Calculated properties

compound; functional; remark; adatom adsorption energy at the lower step edge, referenced to the isolated atom (negative if bound) [eV]
single Cu adatom at a close-packed step on Cu(100) with Ru in every other edge site; r²SCAN+rVV10; "this method missed its lab check on metal adatoms; the added element's arrangement is assumed"; -3.921